compound  symmetry  method  formation energy [eV/atom]
TaWB<sub>2</sub>  Amm2  r2SCAN  -0.64
Cs<sub>2</sub>CuMnCl<sub>6</sub>  I4/mmm  r2SCANh  -1.72
HfVGe  I4/mmm  r2SCAN  -0.69
BiInTe  R-3m  r2SCAN+rVV10  -0.27